First-principles data

gaseous Co(CH3N(CH3)NH)(acac), acac: acetylacetonate; ωB97M-V//ωB97X-D3(BJ) (remark: a ground state's spin is unsure); quartet-to-doublet spin-state energy difference, E_doublet − E_quartet 1.7 kJ mol⁻¹
gaseous Rh(OH)3F3; PBE0-D3(BJ)//ωB97X-D3(BJ) (remark: the doublet is spin-contaminated, so the true gap may be twice this); quartet-to-doublet spin-state energy difference, E_doublet − E_quartet 5.6 kJ mol⁻¹